| Compound | Case | Theory | Remark | net areal density of Al atoms added per cycle at 400 °C [atoms/nm²] | net areal density of Ni atoms added per cycle at 400 °C [atoms/nm²] |
|---|---|---|---|---|---|
| thermal ALD of Ni2Al3 on Al-terminated Ni2Al3(10-11) from NiCl2, then AlH(CH3)2 | doses: 10 Pa for 2 s then 100 Pa for 10 s, with 5 s purges | a mean-field microkinetic model on optB88-vdW//rev-vdW-DF2 (worse than guessing on published processes) | this model missed its lab check; growth may be false or begin too cold, as the functionals may put it too far downhill; growth from the precursor alone may be false; unlimited, CVD-like growth from an endless supply of gas, off the film's composition, with solid C favoured; the amount may depend on the film's assumed reach; the co-reactant alone keeps depositing its own metal | 790 | 33 |